Within HSE, CuAuAl2Se4 (I-4) (at 2 GPa) is found to have a calculated band-gap energy of 1.89 eV.
Cd2WNbN4 (P-6m2) (at 7.5 GPa) was studied in GGA-PBEsol, where its reflectance at 589 nm equals 34.45 %, its refractive index at 589 nm equals 3.460, its extinction coefficient at 589 nm equals 1.106, its refractive index at 193 nm equals 2.519 and its extinction coefficient at 193 nm equals 2.509.